Simulation summary

| Compound | Symmetry | Functional | Remark | Bulk over shear modulus | Longitudinal sound speed [km/s] | Transverse sound speed [km/s] | Mean sound speed [km/s] | Debye temperature [K] | Minimum lattice thermal conductivity [W/(m K)] |
|---|---|---|---|---|---|---|---|---|---|
| SrCaAg | No. 12 | DFT (r2SCAN) | metallic, and in good metals electrons carry most of the heat | 2.23 | 3.11 | 1.65 | 1.84 | 167 | 0.33 |
| Co12P7 | No. 174 | DFT (r2SCAN) | metallic, and in good metals electrons carry most of the heat | 2.33 | 6.64 | 3.47 | 3.88 | 526 | 1.6 |
| Mg(VO)2(PO4)2 | No. 14 | r2SCAN+U | - | 1.74 | 7.38 | 4.21 | 4.68 | 619 | 1.7 |
| NaPr(SeO4)2 | No. 2 | DFT (r2SCAN) | - | 2.33 | 4.52 | 2.36 | 2.64 | 324 | 0.87 |
| Ag5Ga | No. 12 | DFT (r2SCAN) | metallic, and in good metals electrons carry most of the heat | 4.83 | 3.59 | 1.45 | 1.64 | 189 | 0.54 |
| Ba4AuIn3 | No. 123 | DFT (r2SCAN) | metallic, and in good metals electrons carry most of the heat | 1.78 | 2.69 | 1.52 | 1.69 | 151 | 0.29 |
| CaIn5S8 | No. 216 | r2SCAN+rVV10 | metallic, and in good metals electrons carry most of the heat | 6.53 | 4.22 | 1.50 | 1.71 | 176 | 0.48 |
| LiMoO2(PO4) | No. 14 | DFT (r2SCAN) | - | 1.57 | 5.69 | 3.34 | 3.70 | 476 | 1.3 |
| Ba2ScGeS5 | No. 36 | r2SCAN+rVV10 | metallic, and in good metals electrons carry most of the heat | 1.84 | 4.48 | 2.51 | 2.80 | 284 | 0.61 |
| Ti3Ir2In3 | No. 189 | DFT (r2SCAN) | metallic, and in good metals electrons carry most of the heat | 2.01 | 4.93 | 2.69 | 3.00 | 343 | 0.85 |
| LaRh6GeAs3 | P-6m2 | DFT (r2SCAN) | metallic, and in good metals electrons carry most of the heat | 2.83 | 5.26 | 2.58 | 2.89 | 343 | 0.92 |
| Cr2Ru2N | No. 166 | DFT (r2SCAN) | metallic, and in good metals electrons carry most of the heat | 1.42 | 6.90 | 4.16 | 4.60 | 611 | 1.7 |
| ordered GeTe0.8Se0.2 | No. 139 | r2SCAN+rVV10 | - | 1.19 | 4.28 | 2.69 | 2.96 | 300 | 0.62 |
| TaNbGe | No. 62 | DFT (r2SCAN) | metallic, and in good metals electrons carry most of the heat | 1.88 | 5.48 | 3.06 | 3.41 | 394 | 0.98 |
| MnNiAs4 | No. 10 | DFT (r2SCAN) | metallic, and in good metals electrons carry most of the heat | 1.53 | 4.81 | 2.84 | 3.15 | 363 | 0.88 |
| La4Cu2Ag5 | P2/m | DFT (r2SCAN) | metallic, and in good metals electrons carry most of the heat | 4.46 | 3.19 | 1.33 | 1.50 | 153 | 0.38 |
| ScMg2Ag3 | No. 123 | DFT (r2SCAN) | metallic, and in good metals electrons carry most of the heat | 3.10 | 4.12 | 1.96 | 2.20 | 247 | 0.63 |
| Sc4SnO | No. 15 | DFT (r2SCAN) | metallic, and in good metals electrons carry most of the heat | 1.92 | 5.52 | 3.06 | 3.41 | 378 | 0.90 |
| RbBaSb | No. 194 | r2SCAN+rVV10 | - | 1.54 | 3.11 | 1.84 | 2.03 | 178 | 0.32 |
| KEuPdO3 | No. 12 | DFT (r2SCAN) | - | 1.79 | 4.78 | 2.71 | 3.01 | 362 | 0.92 |
| Ag2MgSiS4 | No. 82 | DFT (r2SCAN) | - | 3.73 | 4.74 | 2.11 | 2.38 | 254 | 0.64 |
| YMgAg4 | C2/m | DFT (r2SCAN) | metallic, and in good metals electrons carry most of the heat | 2.92 | 3.86 | 1.87 | 2.10 | 232 | 0.58 |
| Sr2Rh4Sn3As | No. 115 | DFT (r2SCAN) | metallic, and in good metals electrons carry most of the heat | 3.32 | 4.27 | 1.98 | 2.23 | 239 | 0.59 |
| ZrTi2Sb3 | No. 26 | DFT (r2SCAN) | metallic, and in good metals electrons carry most of the heat | 1.85 | 4.75 | 2.66 | 2.96 | 311 | 0.70 |
| ScHf3Zr2N6 | No. 12 | DFT (r2SCAN) | metallic, and in good metals electrons carry most of the heat | 1.55 | 6.96 | 4.10 | 4.54 | 595 | 1.6 |
| In2S3 | No. 44 | r2SCAN+rVV10 | - | 2.09 | 3.41 | 1.84 | 2.06 | 207 | 0.45 |
| Sm3CuGeS7 | P63 | DFT (r2SCAN) | - | 1.94 | 4.76 | 2.63 | 2.93 | 315 | 0.73 |
| Sr3Ca2Ag4 | No. 12 | DFT (r2SCAN) | metallic, and in good metals electrons carry most of the heat | 2.43 | 2.99 | 1.54 | 1.73 | 162 | 0.33 |
| CaAu2AlSi | No. 119 | DFT (r2SCAN) | metallic, and in good metals electrons carry most of the heat | 3.32 | 3.95 | 1.83 | 2.06 | 228 | 0.58 |
| Cr3FeB2 | Fmm2 | DFT (r2SCAN) | metallic, and in good metals electrons carry most of the heat | 1.31 | 8.45 | 5.20 | 5.73 | 815 | 2.4 |
| Na5Cr3F14 | P21/c | r2SCAN+U | - | 1.66 | 5.09 | 2.94 | 3.27 | 421 | 1.1 |
| MgVRh2 | P4/mmm | DFT (r2SCAN) | metallic, and in good metals electrons carry most of the heat | 2.30 | 5.65 | 2.97 | 3.32 | 409 | 1.1 |